Computed values

r2SCAN+rVV10 gives a rutile TiO<sub>2</sub>/GeO<sub>2</sub> (110) superlattice (2/2 cation-layer stacking, stress-free) (remark: not checked against measurements) an energy relative to 0.5 rutile TiO2 + 0.5 rutile GeO2 of 35.3 meV per formula unit.